DFT results

## rhombohedral ordered CuTa0.5Nb0.5O3 (space group R32, no. 155)
SevenNet-0 (machine-learned potential) results
enthalpy of formation: -1.93 eV atom⁻¹

## cubic RbCaHfNbO6 (space group F-43m, no. 216)
PBEsol results
enthalpy of formation: -2.95 eV atom⁻¹

## monoclinic AuTeI (space group P2_1/c, no. 14)
r2SCAN+D4 results
remark: doubtful: it includes the strain energy of another functional's geometry
enthalpy of formation: -0.25 eV atom⁻¹

## rhombohedral SrMgSe2 (space group R-3m, no. 166)
PET-OMat-S+D3(BJ) (machine-learned potential) results
enthalpy of formation: -1.66 eV atom⁻¹

## monoclinic GaAlO3 (space group Cc, no. 9)
r2SCAN+rVV10 results
remark: doubtful: it includes the strain energy of another functional's geometry
enthalpy of formation: -2.65 eV atom⁻¹

## trigonal HfTa3C2N2 (space group P3m1, no. 156)
SCAN results
remark: doubtful: it includes the strain energy of another functional's geometry
enthalpy of formation: -0.73 eV atom⁻¹

## monoclinic Al3SbAs2O12 (space group C2, no. 5)
PBE results
enthalpy of formation: -1.95 eV atom⁻¹

## CoNiSi (space group F-43m)
PBE results
enthalpy of formation: -0.05 eV atom⁻¹

## rhombohedral Nb2Zr3N5 (space group R-3m, no. 166)
PET-OMAD-S (machine-learned potential) results
enthalpy of formation: -1.65 eV atom⁻¹

## monoclinic AgCd2GaO4 (space group P2/m, no. 10)
MACE-MPA-0 (machine-learned potential) results
enthalpy of formation: -1.08 eV atom⁻¹

## trigonal ordered In0.5Ga0.5S (space group P-3m1, no. 164)
PBE+D3(BJ) results
enthalpy of formation: -0.62 eV atom⁻¹

## rhombohedral As8S9 (space group R-3m, no. 166)
PBE+D3(BJ) results
enthalpy of formation: -0.17 eV atom⁻¹